Computed values

Ti2TaCu6 [P6/mmm]
functional: HSE06
density of states within about 0.4 eV of the Fermi level: 0.414 states/eV per atom

In5Al2NP6 [Cm]
functional: PBEsol
formation energy: -0.24 eV/atom